Calculated properties

According to r2SCAN molecular dynamics, the recoil ejection of AlO from the surface of clean Al(111) surface after addition of 3.6 O/nm² (kick along the outward normal to the group AlO as a whole with ligands that it shared with its neighbours, which has 6 Al-Al, 1 Al-O and 2 O-Al bonds to the surface and whose Al lies 0.61 Å below the highest atom, 0.83 nm² cell at 0 K, one trajectory after a recoil of 12.33 eV) has a backward pull on the AlO unit 175.65 fs into the trajectory of 0.25 eV/Å. At the r2SCAN+rVV10 level, ferroelectric HfO$_2$ (space group Pca2_1) doped with yttrium at 12.5% of the cation sites in clusters of neighboring atoms and compensated by vacancies at 3.12% of the oxygen sites (stress-free, Hf28Y4O62 cell, lowest unconstrained path found for polarization reversal in 32 formula units) shows a volume per cation site at the transition state of 33.72 Å^3 and a theoretical VBM–CBM gap (at the transition state) of 4.6 eV. According to HSE06 hybrid DFT, V_O + H near the interface of a-HfO$_2$ on a-Al$_2$O$_3$ (5.5 Å into the amorphous HfO2 from interface 1) (remark: one site in one model; the passivant doesn't stay bonded at the defect; includes a wider rearrangement of the stack; an unsure charge correction; this method missed its lab check) has a thermodynamic charge-state transition energy (+3/+1) measured from the valence band top of amorphous HfO$_2$ of 3.28 eV. At the r2SCAN+rVV10//rev-vdW-DF2 level, the reaction CH3OH* → CH2OH* + H* on Ir(111) precovered with 1.9 hfac per nm² (1.61 nm² cell, hfac: hexafluoroacetylacetonate) (remark: the same calculation in rev-vdW-DF2 missed its lab check on clean surfaces' barriers; any barrier to entering the layer is left out) shows an E$_a$,app (from the gas-phase reactant) of -0.24 eV. According to a mean-field microkinetic model on rev-vdW-DF2 (worse than guessing on published processes), thermal ALD of TiSi2 on Si/Ti-terminated C54-TiSi2(131) (axes a < b < c) from Ti(CH3)2Cp2, then SiH3N(CH3)2 (doses: 10 Pa for 2 s then 100 Pa for 10 s, with 5 s purges) (remark: this model missed its lab check; the model has no sink for the precursor's carbon, so any that stays limits growth; saturation is unsure, as dense layers rebuild the surface; no growth of TiSi2, with solid C favoured; that may be false, as this functional puts deposition too far uphill) has a net per-cycle Si growth at 100 °C of 0.00 atoms/nm², a net per-cycle Ti growth at 100 °C of 0.00 atoms/nm², a net per-cycle Si growth at 200 °C of 0.00 atoms/nm², a net per-cycle Ti growth at 200 °C of 0.00 atoms/nm², a net per-cycle Si growth at 400 °C of 0.00 atoms/nm² and a net per-cycle Ti growth at 400 °C of 0.00 atoms/nm². According to r2SCAN meta-GGA, Cd migration by the vacancy mechanism in ZrN in Fm-3m (on N's site, paired with a vacancy of N) (remark: not checked against measurements) has an E$_b$(solute–vacancy), with E$_b$ > 0 for attraction of 0.17 eV. At the r2SCAN meta-GGA level, Be on Ga's site next to interstitial F in wurtzite GaN in P63mc (charge 0, C1 symmetry, local vibrational mode: the highest of 5) (remark: may lie within the host's longitudinal optical band) shows a fractional contribution to the kinetic energy of the mode from one nitrogen atom located 1.80 Å from the defect beryllium of 0.50, a KE(defect F)/KE(mode) of 0.11, a KE(defect Be)/KE(mode) of 0.07, a fractional contribution to the kinetic energy of the mode from one nitrogen atom located 1.53 Å from the defect fluorine of 0.06, a fractional contribution to the kinetic energy of the mode from one nitrogen atom located 1.72 Å from the defect beryllium of 0.03 and a fractional contribution to the kinetic energy of the mode from one nitrogen atom located 1.74 Å from the defect beryllium of 0.03. According to RPBE//rev-vdW-DF2, CH$_3$C(CH$_2$)(CH$_3$)N(ads) → CH$_3$C(CH$_2$)CH$_3$(ads) + N(ads) on Mo(110) at a B precoverage of 23.2 nm⁻² (1.12 nm² cell) (remark: not checked against measurements) has a reaction energy relative to isolated adsorbed species, without coadsorbate interactions of -0.15 eV. At the RPBE//r2SCAN+rVV10 level, the etch step (*N)2(*NH)SiF + HCl(g) → (*N)2SiClF···*NH2 (HCl adding across the Si-N back bond (to *NH)) on amorphous Si$_3$N$_4$ with NH$_2$ and NH surface densities of 4.3 and 4.3 nm⁻² (at the Si that starts bonded to F at 1.61, N at 1.70, N at 1.78 and N at 1.82 Å, 1.16 nm² cell) (remark: not checked against measurements; a proton is already shared or passed in the adsorbed state; one patch of a glass that a learned potential made; one site of one small amorphous model; the surface is metastable, as it has a lower form) shows an adsorption energy ΔE$_{ads}$ of the unreacted species (more negative = more strongly bound) of -0.61 eV. At the ωB97M(2) with measured sublimation enthalpies level, the reaction Pt(CH3)2(CO)2(g) + chd(g) → Pt(s) + C6H6(g) + 2 CO(g) + 2 CH4(g) (chd: 1,3-cyclohexadiene) (remark: the same calculation in ωB97M-V missed its lab check) shows a ΔH(298 K) of reaction of -1.57 eV. At the r2SCAN+rVV10 level, the band of the Ti-O stretch of O bonded to Ga and Ti (one mode per cell) at the reacting site after the step O-H* + TiCl4 → O-TiCl3* + HCl on amorphous InGaZnO$_4$ with a surface OH density of 6.9 nm⁻² (1.2 nm² cell) (remark: such values missed their lab check in r2SCAN+rVV10; one small patch, and a learned potential made the glass; the product may have lower forms) shows a harmonic frequency of 867 cm⁻¹ and a harmonic vibrational frequency upon H-to-D isotopic substitution of 867 cm⁻¹. According to HSE06 hybrid DFT, O interstitial near SiO$_2$ on polar-face 4H-SiC (4.9 Å into the 4H-SiC from interface 2, the C face, (000-1), of 4H-SiC against SiO2, bonded to 1 C + 2 Si at charge +2, bonded to 3 Si at charge -2) (remark: one site in one model; a metastable level; this method missed its lab check) has a position of the -1/-2 charge transition level relative to the valence-band maximum of 4H-SiC of 2.18 eV, a -1/-2 defect level measured down from the conduction-band bottom of 4H-SiC of 0.96 eV, a thermodynamic charge-state transition energy (-1/-2) measured from the valence band top of amorphous SiO$_2$ of 4.60 eV and a thermodynamic transition level (-1/-2), energy below the conduction band minimum of amorphous SiO$_2$ of 2.87 eV. At the rev-vdW-DF2 level, BH$_3$(ads) → BH$_2$(ads) + H(ads) on Rh(211) at a B precoverage of 10.3 nm⁻² (1.07 nm² cell) (remark: this method missed its lab check on clean surfaces' barriers) shows a transition-state energy relative to the adsorbed reactant of 0.32 eV, an E$_a$,rev (from separately adsorbed products) of 0.71 eV, an E$_a$,app (from the gas-phase reactant) of -2.31 eV and a transition-state destabilization relative to the clean surface, both energies referenced to the gas (positive = less stable) of 0.21 eV. At the r2SCAN on r2SCAN+rVV10 geometries level, intact adsorbed BuNH2 on Si(100)-(2×1) slab with one OH at the same end of every dimer in a row and one H at the opposite end (coverage 0.85 per nm²) (remark: the surface is metastable, as it has a lower form) shows a vacuum level (VL) shift due to the adsorbate, referenced to the adsorbate-free surface of -0.14 eV. At the RPBE//rev-vdW-DF2 level, the dissociation of adsorbed SiI$_2$OCH(CH$_3$)$_2$ into adsorbed SiIOCH(CH$_3$)$_2$ and I on the Si/Ti-terminated Ti$_5$Si$_3$(0001) surface (remark: not checked against measurements; the program warned about an electronic state) shows a reaction energy relative to isolated adsorbed species, without coadsorbate interactions of -1.26 eV. At the HSE06-D3(BJ)//r2SCAN+rVV10 level, the reaction Sb(CH3)3(g) → Sb(CH3)2* + CH3* (dissociative adsorption; Sb(CH3)2 goes to the P atom and CH3 to the In atom) at two bonded surface atoms (bare In and bare P) on bare InP(111)A(2×2) slab (1.80 nm² cell) (remark: not checked against measurements) shows an E$_{ads}$ of the unreacted molecule (negative = bound) of -0.96 eV, an energy change on going from the separated reactants to the product of -0.32 eV and an energy of the product at the best site found, relative to the separated reactants of -0.98 eV. At the PBEsol on HSE06 geometries level, Hf on Al's site next to Hf on Al's site in alpha-Al2O3 in R-3c (charge +1, spin 1/2, about D3 symmetry, nucleus: O with 3 Al at 1.85 to 2.00 Å and 1 Hf at 2.01 Å, 2.01 Å from the atom with the most spin, mean of 6 alike) shows an isotropic ¹⁷O hyperfine constant A$_{iso}$ of -0.34 MHz, a uniaxial hyperfine constant b of the oxygen-17 nucleus (A∥ = a + 2b) of -2.10 MHz and a net spin within the atom's Voronoi cell of 0.020 electrons. According to r2SCAN meta-GGA, a Ga atom (bonded to 4 O; 3.93 Å from the defect) at an O vacancy holding one H (charge -1; as H on metal; the missing O was bonded to 1 In and 2 Ga; nearest metals Ga at 1.5 Å, In at 1.6 Å, Ga at 2.3 Å, Ga at 3.3 Å and In at 3.4 Å) in indium gallium oxide (amorphous, 1 In per 2 Ga) (remark: not checked against measurements; a learned potential made the glass; metals trap two of the electrons, and in HSE06 such forms are almost never as stable as charge +1; without the cell's charged background, about 0.2 eV higher per unit of positive charge; with the core hole its sign may differ) has a Ga 1s BE shift (initial state only) vs. mean Ga BE of the defect-free film of 0.42 eV and an initial-state contribution to the Ga 1s binding energy shift, referenced to the same atom with no defect present of 0.04 eV. At the HSE06 on r2SCAN geometries level, an O atom (bonded to 2 Ga and 1 Zn; 3.61 Å from the defect) at an O vacancy with one H 2.5 Å away (charge -1; as H on metal; the missing O was bonded to 1 Ga and 2 Zn; the metals nearest to the vacant site are Ga at 1.6 Å, Zn at 1.7 Å, Zn at 2.2 Å, Ga at 2.9 Å and Ga at 3.3 Å) in amorphous Ga-Zn oxide (Ga:Zn = 1:1) (remark: such values missed their lab check; a learned potential made the glass; metals trap two of the electrons) shows a ¹⁷O QCC (C_Q) of -4.04 MHz. According to transition-state theory with Eckart tunneling on ωB97M-V//ωB97X-D3(BJ), the formation of RhH(Me-amd)(SH)(CO) from Rh(Me-amd)(CO) and H$_2$S by gas-phase oxidative addition (Me-amd: N,N'-dimethylacetamidinate) (remark: this method missed its lab check on rates; in ωB97M-V at 300 °C it's limited by collisions, so only an upper bound; overstated, as the saddle lies below the reactants; may be far slower at low pressure) has a log10 of the reaction efficiency k/k$_{coll}$ at 100 °C in the high-pressure limit of 0.0, a log10 of the reaction efficiency k/k$_{coll}$ at 200 °C in the high-pressure limit of 0.0, a log10 of the reaction efficiency k/k$_{coll}$ at 300 °C in the high-pressure limit of 0.0 and a log10 of the reaction efficiency k/k$_{coll}$ at 400 °C in the high-pressure limit of 0.0. At the r2SCAN+rVV10 level, the reaction Si-O + HBr → Si-Br + H-O of one molecule with one Si-O bond in borophosphosilicate glass (BPSG) with 3 B and 2 P atoms per 14 Si atoms (Si$_{28}$B$_6$P$_4$O$_{75}$ cell) (at one 1.6 Å bond picked for a low product, with the attacked Si bonded to 4 O, and the leaving O to 1 B and 1 Si at an angle of 140° to the bond) (remark: not checked against measurements; the glass is a bond-switching model) shows a ΔE(free molecule + empty glass → pre-reaction complex) of -0.31 eV. According to PBEsol ΔSCF on HSE06 geometries, a Ge atom (bonded to 4 Si at 2.38 to 2.40 Å; 3.9 Å from the defect's centre; 0.7 Å into the Si0.5Ge0.5 from the interface) at a Si vacancy (charge 0; 2.0 Å into the Si from the interface) in a stack of epi-Si$_{0.5}$Ge$_{0.5}$ on (001) Si with no strain relaxation (remark: atoms' shifts narrowly missed their lab check; one small model of the interface) has a Ge 2p core-level shift (CLS) referenced to the same atom in the defect-free cell of -0.12 eV, a ΔE$_B$^initial(Ge 2p) vs. the same atom without the defect of -0.06 eV and a ΔE$_B$^final(Ge 2p), screening term only, vs. the same atom without the defect of -0.06 eV. According to rev-vdW-DF2, an ordered monolayer of the alkyne C14H26 (R-C≡CH → RCC* + ½ H2, R = dodecyl) on clean NiAl(110) surface (4.33 molecules per nm², 1 per cell) (remark: this kind of calculation missed its lab check; such tilts were far too large) has a cant angle of the chains from the surface normal of 37 deg. At the HSE06 on r2SCAN+rVV10 geometries level, beryllium-doped HfO$_2$, monoclinic P21/c polymorph, 3.12% cation-site substitution, 1.56% of O sites vacant as compensation (clamped to the polar phase's (001) plane at +2% biaxial strain, in its own lowest orientation, one quasi-random Hf31BeO63 cell) (remark: not checked against measurements) shows a theoretical VBM–CBM gap (counting any defect levels) of 5.4 eV. According to DFT (PBEsol), layered hexagonal (held flat) AlN with Zn on 8.33% of the cation sites and Sn on 8.33% of the cation sites (stress-free, one quasi-random Al40Zn4Sn4N48 cell) (remark: not checked against measurements) has a lattice constant a of 3.335 Å and a unit-cell dimension along the c axis of 4.295 Å. According to transition-state theory on r2SCAN+rVV10, the reaction Si-O + NH3 → Si-NH2 + H-O of one molecule with one Si-O bond in Y$_2$Si$_2$O$_7$ in non-crystalline form (at one 1.64 Å bond picked as typical, with the attacked Si bonded to 4 O, and the leaving O to 2 Si and 1 Y at angles of 101° and 121° to the bond) (remark: not checked against measurements; a learned potential made the glass; other bonds change too; the highest of 2 saddles; rough, as the saddle's unstable mode wasn't resolved; no tunnelling or back reaction) has a log10 of the pre-exponential factor in s⁻¹ at 25 °C, including the zero-point contribution of 13.3, a log10 of the pre-exponential factor in s⁻¹ at 400 °C, including the zero-point contribution of 13.1 and a log10 of the pre-exponential factor in s⁻¹ at 900 °C, including the zero-point contribution of 13.1. According to r2SCAN molecular dynamics, the recoil ejection of ZnF from the surface of fluorinated wurtzite ZnO(0001), with 5.6 bridging F per nm² (kick along the outward normal to the group ZnF as a whole with ligands that it shared with its neighbours, which has 3 Zn-O, 1 Zn-F and 2 F-Zn bonds to the surface and whose Zn lies 1.10 Å below the highest atom, 1.08 nm² cell at 0 K) (remark: not checked against measurements; may be off, as the trajectory didn't conserve energy well) has a residual outward E$_{trans}$ of escaped ZnF$_2$ (est., E$_{recoil}$ = 6.233 eV) of 0.13 eV. According to ωB97X-D3(BJ), the reactant complex of the gas-phase abstraction Ti(N(CH3)2)2Cl2 + Cl → Ti(CH3NCH2)(N(CH3)2)Cl2 + HCl (doublet) has a ΔS with respect to the free reactants at 298 K and 1 bar of -113.4 J/(mol K), a bond length d_Ti–Cl of the additional bond between the two reacting species of 2.29 Å, a Mayer bond order of the additional Ti–Cl bond between the two reactants of 0.97, a total Hirshfeld charge of the reactant 1 fragment of 0.23 e and an integrated spin density on the atoms of reactant 1 of 0.93. According to r2SCAN meta-GGA, a substitutional Ba impurity at the In site in bixbyite diindium trioxide in #206 (S6-symmetric In site, charge -1) has a minimum principal value of the onsite force-constant tensor Φ$_{ii}$ of the barium atom of 4.8 eV/Å², a middle eigenvalue of the on-site force-constant matrix of Ba of 14.1 eV/Å² and an on-site IFC of Ba (stiffest axis) of 14.1 eV/Å². At the r2SCAN+rVV10//rev-vdW-DF2 level, the reaction Sc(N(CH3)2)* + H* → Sc* + HN(CH3)2* on Sc/Si-terminated ScSi(010) (axes c < a < b) (remark: the same calculation in rev-vdW-DF2 missed its lab check; the saddle is only one stage's, and another may be higher; DFT didn't follow the whole path) shows an activation energy E$_a$ (reference: reactants adsorbed separately) of 2.00 eV. According to PBE0-D3(BJ)/SMD//B3LYP-D4, the aqueous reaction HCl + AlCl2(NH2)(H2O) → NH3 + AlCl3(H2O) (undissociated molecules at 1 mol/L in pure water, no explicit solvent) (remark: checked against only a few measurements) has a Gibbs free energy of reaction at 25 °C of 7.2 kJ mol⁻¹. At the HSE06 on r2SCAN+rVV10 geometries level, a Pca2_1 ZrO$_2$ (011) slab in vacuum (8 cation layers) (polar axis c, with 3 × (O replaced by NH) on each face per 38 Å² cell) (remark: not checked against measurements; sensitive to the arrangement of H; the k-mesh can miss a band edge) shows an IE of the P⁻ face of 5.15 eV and a P− surface electron affinity of 1.35 eV.